Calculated properties

Calculations on a (100) slab of NaCuTa2O6 [P42/nmc] with DFT (r2SCAN) yield an ionization potential (IP) of 3.68 eV.
In experiments on SiO2 (amorphous), the ionisation energy is 9.4 eV. Calculations on a (310) slab of silicon dioxide (SiO2) [Pn-3m] with DFT (r2SCAN) yield an ionization potential (IP) of 8.34 eV.
With DFT (r2SCAN), we obtain for a (10-11) slab of palmierite-type Ba3Nb2O8 [R-3m] an ionization potential (IP) of 4.73 eV.
With DFT (r2SCAN), we obtain for a (10-11) slab of PbGe2O6 [P-31m] an ionization potential (IP) of 7.64 eV.
With DFT (r2SCAN), we obtain for a (010) slab of CdZnOS [Pca21] an ionization potential (IP) of 5.95 eV.